DFT results

Compound & Space group & System & Functional & Remark & Result \\
\hline
the reaction CH3C(CH2)CH2* + O* → tmm* + OH* on Mo(111) & - & tmm: trimethylenemethane & optB88-vdW//rev-vdW-DF2 & not checked against measurements & reaction energy (each species adsorbed separately) 0.17 eV \\
CuAu3 & Pm-3m & - & DFT (r2SCAN) & not checked against measurements & electron-phonon coupling constant λ 0.233; transport electron-phonon coupling constant λ_tr 0.242; logarithmic average phonon energy ω_log 8.40 meV \\